Simulation summary

| Compound | Space group | Case | Theory | Result |
|---|---|---|---|---|
| PdGaO2 (palladium gallium oxide) | No. 166 | - | SevenNet-0 (machine-learned potential) | wavenumber of the lowest-lying optical phonon at the Brillouin zone centre (negative if imaginary) 94.60 cm-1 |
| HfMn2P2 (hafnium manganese phosphide) | No. 139 | (100)-oriented surface, 3.8 Å film | PBEsol | near-Fermi-level density of states (DOS, window half-width ≈ 0.2 eV) 0.641 states/eV per atom; spin polarisation near the Fermi level -15.34 %; maximum local spin moment 2.286 μB |
| Zr-Au compound Zr8Au | No. 139 | (110)-oriented surface, 13.5 Å film | r²SCAN+SOC | near-Fermi-level density of states (DOS, window half-width ≈ 0.2 eV) 1.441 states/eV per atom |
| GaAl3As2Sb2 (11-20) | No. 156 | 10.4 Å film | r²SCAN | valence band maximum below the vacuum level 5.21 eV |